Calculated properties

We ran rev-vdW-DF2 on the band of the Si-O stretch of OH bonded to Si (mixed with the motion of the slab's own bonds; the highest in wavenumber of 3 such; one mode per cell) at the reacting site after the step O-H* + SiPh(OMe)3 → O-SiPh(OMe)2* + MeOH on α-cristobalite SiO2(101) surface with 4.9 single silanol groups per nm² (supercell cross-section 1.6 nm²) (remark: such values missed their lab check in r2SCAN+rVV10; the product may have lower forms) and found that its harmonic wavenumber is 984 cm-1.